1. In6Al3GaP2As8 (C2): DFT-HSE06 mean distance from Al to its 4 nearest neighbours 2.456 Å, mean distance from Ga to its 4 nearest neighbours 2.483 Å
2. CaPdCuZn (R3m), (11-20) surface, 6.4 Å film: DFT-r2SCAN mean distance to the nearest neighbour 2.576 Å, distance between the film's outermost nuclei 4.269 Å, shortest distance between two atoms 2.459 Å
3. cubic ReO$_{3}$ (Pm$\bar{3}$m): HISS density of states within about 0.4 eV of the Fermi level 0.192 states/eV per atom
4. Hf$_{6}$AlAs$_{2}$(10$\bar{1}$0) (P$\bar{6}$2m), d$_{slab}$ = 12.5 Å: DFT-HSE06 (remark: doubtful: it includes the strain energy of another functional's geometry) surface energy 1.9 J/m2
5. Sc4Au2CuGa (R-3m): r²SCAN+SOC density of states within about 0.2 eV of the Fermi level 0.607 states/eV per atom
6. LiRhS$_{2}$ (P$\bar{3}$m1): AM05 bulk modulus 73 GPa
7. tetragonal U$_{3}$Si(101), d$_{slab}$ = 4.8 Å: DFT-r2SCAN surface energy 1.7 J/m2
8. Y$_{2}$NiGe(010) (P2$_{1}$/m), d$_{slab}$ = 4.1 Å: r²SCAN+rVV10 surface energy 1.5 J/m2